Calculated properties

r²SCAN run on Ge₂S₃Se, nanosheet finished: average distance from each atom to its closest neighbor = 2.427 angstrom, thickness d from the bottommost to the topmost atom = 2.898 angstrom, length of lattice vector a = 3.468 angstrom, cell length b = 5.992 angstrom, average distance from the Ge site to its 6 nearest neighbors = 2.445 angstrom
GGA-PBE run on monoclinic SnGeSiN₄ [Pm], +1.8% [010]/[001] shear strain finished: average distance from each atom to its closest neighbor = 1.817 angstrom, minimum first-shell distance around Si = 1.716 angstrom, d_max from Si to its first coordination shell = 1.825 angstrom
GGA-PBE run on orthorhombic Al₃B₅C [Amm2], +3% (001) biaxial strain, out-of-plane dimension fixed finished: average distance from each atom to its closest neighbor = 1.941 angstrom, minimum first-shell distance around Al = 2.367 angstrom, d_max from Al to its first coordination shell = 2.541 angstrom
GGA-PBEsol run on orthorhombic PbCs₂Se₃ [Cmcm], using the Cs₂PbS₃ cell parameters finished: average distance from each atom to its closest neighbor = 2.885 angstrom, mean first-shell distance at the Se site = 2.702 angstrom
GGA-PBEsol run on monoclinic Zn₂SO [Cm], +4.5% [001]/[100] shear strain finished: average distance from each atom to its closest neighbor = 2.063 angstrom, minimum first-shell distance around Zn = 1.960 angstrom, d_max from Zn to its first coordination shell = 2.029 angstrom
GGA-PBEsol run on monoclinic NiMnO₂ [C2/m], using the FeNiO₂ cell parameters finished: average distance from each atom to its closest neighbor = 2.065 angstrom, average distance from the Mn site to its 6 nearest neighbors = 2.090 angstrom
GGA-PBE run on monoclinic AlGa₂InO₆ [Cm], +1.6% (001) biaxial strain, out-of-plane dimension fixed finished: average distance from each atom to its closest neighbor = 1.909 angstrom, minimum first-shell distance around Al = 1.852 angstrom, d_max from Al to its first coordination shell = 1.862 angstrom
rev-vdW-DF2 run on trigonal PbSi₃C₃Sn [P3m1], uniaxial strain ∥ [11-20]: +1.5% finished: average distance from each atom to its closest neighbor = 2.067 angstrom, minimum first-shell distance around C = 1.908 angstrom, d_max from C to its first coordination shell = 2.197 angstrom